Computed values

[hybrid DFT (HSE06)] Ti4CSb2, (001) film, about 14 Å thick (on the ordered crystal's own axes), with Hf for the outermost Ti: density of electronic states g(E) within roughly 0.2 eV on either side of the Fermi level = 0.417 states/eV per atom